DFT results

gallium arsenide (space group F-43m), H_i at the 30° Ga-core Shockley partial, Burgers vector 1/6⟨112⟩, line along ⟨110⟩, glide plane (111), core structure: glide set, with its core atoms paired along the line, one defect per 16.0 Å of line | DFT-r2SCAN | distance from H to its nearest atom (in the bulk, charge +1) 1.54 Å | Löwdin charge of H (in the bulk, charge +1) -0.03 e
gallium nitride (space group P6_3mc), H_N at the perfect basal screw dislocation, Burgers vector 1/3⟨11-20⟩, line along ⟨11-20⟩, core structure: shuffle set, in the middle of a six-membered ring, one defect per 12.7 Å of line | DFT-r2SCAN | distance from H to its nearest atom (in the bulk, charge +2) 2.06 Å | Löwdin charge of H (in the bulk, charge +2) -0.15 e
silicon carbide (space group P6_3mc), interstitial H at the Si core of the Frank partial of vacancy type, polytype 4H, Burgers vector b = 1/4[0001], line sense ⟨11-20⟩, fault lying in (0001), best core structure located, defects 12.3 Å apart along the core | DFT-r2SCAN | distance from H to its nearest atom (at the core, charge +1) 1.53 Å | Löwdin charge of H (at the core, charge +1) -0.16 e | distance of its best site from the core's centre (charge +1) 2.4 Å | excess Voronoi volume of its best site in the clean core (charge +1) 6.2 %
iridium (space group Fm-3m), interstitial H at the 60° dislocation with Burgers vector b = 1/2⟨110⟩, b = 1/2⟨110⟩, ξ ∥ ⟨110⟩, (111) glide plane, defect repeated periodically every 8.1 Å along the line | DFT-PBEsol | distance from H to its nearest atom (at the core) 1.78 Å | Löwdin charge of H (at the core) -0.12 e | distance of its best site from the core's centre 5.1 Å | excess Voronoi volume of its best site in the clean core 4.8 %